Computed values

DFT-r2SCAN run on CoAl in Pm-3m, (110)[001] shear at a constant hydrostatic pressure of 8 GPa, other stress components relaxed, stress and strain relative to the hydrostatic state (remark: run without spin, though a magnetic state lies lower at the highest stress) finished: Cauchy shear stress τ under 1.4% shear deformation = 2.57 GPa, Cauchy shear stress τ under 3.5% shear deformation = 6.37 GPa, Cauchy shear stress τ under 7% shear deformation = 12.4 GPa, Cauchy shear stress τ under 10.5% shear deformation = 17.6 GPa, Cauchy shear stress τ under 14% shear deformation = 22.0 GPa, Cauchy shear stress τ under 17.5% shear deformation = 25.4 GPa
rev-vdW-DF2 run on WSe2 in P63/mmc, 2H polytype, in shear on (0001) along [2-1-10], other stresses relaxed finished: Cauchy shear stress τ under 8.3% shear deformation = 0.55 GPa, Cauchy shear stress τ under 8.8% shear deformation = 0.54 GPa, Cauchy shear stress τ under 10.5% shear deformation = 0.47 GPa